Computed values

NiSi (Pnma), defect pair of arsenic and off-center fluorine, each replacing one silicon atom,, MnP type, 96-site supercell, r = 2.76 Å (lattice-site distance 3.16 Å), 2 common host neighbours, F has 3 Ni nearest neighbours
functional: r²SCAN
shortest F-Ni distance: 2.01 Å
displacement of F off the lattice site: 0.55 Å